DFT results

r2SCAN+rVV10 run on CsMnSe2 [Immm] finished: density of states effective mass for electrons = 3.7 mₑ, effective density of states in the conduction band at 300 K = 1.8e+20 cm^-3, energy offset of the next same-spin conduction band = 0.40 eV, effective mass of a hole (m*h) = 7.3 mₑ, mdh* = 11 mₑ, hole effective density of states (Nv) at 300 K = 9.2e+20 cm^-3